a-InGaZnO4 (cooling rate 3 K/ps), Zn atom (neighbours O at 1.86, 1.87 and 2.05 Å; nearest metal Ga at 2.89 Å; 2.34 Å from the defect) at an O vacancy (charge +1; the missing O was bonded to 1 In, 1 Ga and 2 Zn; nearest metals In at 1.7 Å, Ga at 2.0 Å, Zn at 2.3 Å, Zn at 2.6 Å and Ga at 3.5 Å)
functional: HSE06 on r2SCAN geometries
remark: a learned potential made the glass; this form is never the stable one in HSE06
s-orbital spin population in the atom's PAW sphere: 0.000 electrons
p-projected spin density integrated over the atomic PAW sphere: 0.002 electrons
d-orbital spin population in the atom's PAW sphere: 0.004 electrons